reaction AlH3(N(CH3)3)* → AlH2(N(CH3)3)* + H* on Al-terminated RuAl(100) precovered with 3.1 (Cp) per nm², slab cell with a surface area of 1.61 nm² / rev-vdW-DF2 / Al-H distance in the transition state (breaking bond): 2.60 Å / magnitude of the transition state's imaginary frequency (rigid slab): 898 cm-1 / net Bader charge on the adsorbate in the transition state: -1.12 e / zero-point correction to the forward barrier: -0.10 eV
the reaction AlH(CH2CHCH2)* → Al(CH2CHCH2)* + H* on Al-terminated Ni2Al3(10-11) / rev-vdW-DF2 / Al-H distance in the transition state (breaking bond): 3.01 Å / magnitude of the transition state's imaginary frequency (rigid slab): 392 cm-1 / net Bader charge on the adsorbate in the transition state: -1.90 e / zero-point correction to the forward barrier: -0.05 eV